Simulation summary

Calculations on LaAuMn2 (R3m) with HSE (remark: not the ground state) yield a magnetic moment per atom of 2.1 Bohr magnetons per atom. With HSE, we obtain for cesium sodium iron chloride double perovskite (strained +0.75% in shear between [001] and [110]) a magnetic moment per atom of 0.5 Bohr magnetons per atom. Calculations on orthorhombic Mn2OsSi (Pmmm) ((100) in-plane biaxial strain of +2.4%) with GGA-PBEsol (remark: doubtful) yield a magnetic moment per atom of 0.5 Bohr magnetons per atom. With PBEsol+U, we obtain for wolframite nickel tungstate ((001) in-plane biaxial strain of -2%) (remark: not the ground state) a magnetic moment per atom of 0.3 Bohr magnetons per atom.